Simulation summary

Crystal, Case, Method, Remark, Harmonic frequency [1/cm]
a-SiO₂ (4.1 OH/nm²), "band of the C-C stretch of CH2 bonded to C and N (mixed with the Si-O stretch of OH bonded to Si; one mode per cell) at the reacting site after the step O-H* + SiMe3(NC4H8) → O-SiMe2(NC4H8)* + CH4, 1.5 nm² cell", r2SCAN+rVV10, "such values missed their lab check in r2SCAN+rVV10; one small patch, and a learned potential made the glass; the product may have lower forms", 932